DFT results

[DFT-PBEsol] HfFe₂Pd₉ (P4/mmm), (110) plane strained biaxially by +1%: magnetization M = 0.72 μB/atom
[DFT (LDA)] Pb2CoSbO6 (Fm-3m) (remark: doubtful: the cells may be in different spin or electronic states, so their differences needn't come from the stated change): magnetization M = 0.38 μB/atom